Calculated properties

## single vanadium adatom on a bare AlN(101̄0) surface
transition-state theory on PBEsol with r2SCAN+rVV10's prefactor results
remark: the same calculation in r2SCAN+rVV10 missed its lab check on barriers; assumes that the spin changes freely along the path
rate per path of hopping in the second easiest direction (25 °C): 4.5e-26 s⁻¹
rate per path of hopping in the second easiest direction (100 °C): 2.6e-18 s⁻¹
rate per path of hopping in the second easiest direction (250 °C): 1.8e-09 s⁻¹
rate per path of hopping in the second easiest direction (400 °C): 0.00014 s⁻¹